First-principles data

Formula & Space group & Method & Remark & Average volume per atom [A^3/atom] \\
\hline
PtAl3InGa & I212121, #24 & MACE-MPA-0 (machine-learned potential) & - & 19.4 \\
Ca2La2AlGaS8 & Pm, #6 & SevenNet-l3i5 (machine-learned potential) & - & 23.8 \\
Ca5MgSe6 & P-62m, #189 & r²SCAN & - & 30.7 \\
Nb2WS4Se2 & Cm, #8 & r²SCAN+D3(BJ) & - & 19.7 \\
Hf2MoSi2 & P4/mbm, #127 & HSE06 & - & 16.6 \\
TaNbAsP & Cm & r²SCAN & - & 16.6 \\
ZrTiO4 & P4/nbm, #125 & PBEsol & - & 10.4 \\
CoIrSb2O8 & P-1, #2 & PBEsol & - & 11.2 \\
CaSn2O3 & Pnma & LDA & - & 17.3 \\
MgCd2STe2 & Cm, #8 & HSE06 & - & 31.0 \\
KNaPuCl6 & Cm, #8 & PET-OMat-S (machine-learned potential) & - & 33.2 \\
CoPd2Ni5 & Immm, #71 & PET-OMat-S (machine-learned potential) & - & 12.2 \\
Zr3PtNi2Zn3 & P-62m, #189 & SevenNet-0 (machine-learned potential) & - & 16.4 \\
MoSi2-type OsAl2 & - & PBEsol & - & 13.8 \\
Fe3In4 & C2/m, #12 & PET-OMat-S (machine-learned potential) & - & 18.1 \\
Fe5Si & P4/mmm, #123 & PBEsol & doubtful: it relaxed to a cell whose proportions differ from the given one's by over 8% & 10.7 \\